compound; symmetry; case; method; remark; result
m-HfO2; -; substitutional strontium impurity at the hafnium site complexed with an oxygen vacancy defect, charge -1, spin 1/2, on the O site with 3 Hf at a mean 2.08 Å, about C1 symmetry, nucleus: Hf with 6 O at 1.98 to 2.24 Å, 3.56 Å from the atom with the most spin; DD-PBE0 on HSE06 geometries; -; spin-up minus spin-down electron count in the atom's Voronoi cell 0.219 electrons
4H-SiC; P63mc; substitutional magnesium impurity at the silicon site complexed with a silicon antisite on the carbon site, 4H polytype, charge -1, spin 1/2, on the quasi-cubic site of C and the quasi-cubic site of Si, about C3v symmetry, nucleus: Si with 3 Si at 2.17 Å and 1 Mg at 2.40 Å, part of the defect and with the most spin; PBEsol on HSE06 geometries; -; spin-up minus spin-down electron count in the atom's Voronoi cell 0.378 electrons
diamond cubic Si; Fd-3m; Te on Si's site next to a vacancy of Si, charge 0, spin 1, about C3v symmetry, nucleus: Te with 3 Si at 2.60 Å, part of the defect, 3.53 Å from the atom with the most spin; HSE06; the ground state is unsure; "spin-up minus spin-down electron count in the atom's Voronoi cell 0.029 electrons; s-orbital spin population in the atom's PAW sphere -0.003 electrons; p contribution to the site's PAW-sphere spin magnetisation -0.011 electrons; d contribution to the site's PAW-sphere spin magnetisation 0.014 electrons"
Hf1 O4 Zr1; Pc; substitutional tungsten impurity at the hafnium site, polar orthorhombic phase, Hf and Zr in alternate (001) planes, charge +1, spin 1/2, about C1 symmetry, nucleus: W with 7 O at 1.93 to 2.21 Å, part of the defect and with the most spin; DD-PBE0 on HSE06 geometries; -; spin-up minus spin-down electron count in the atom's Voronoi cell 0.744 electrons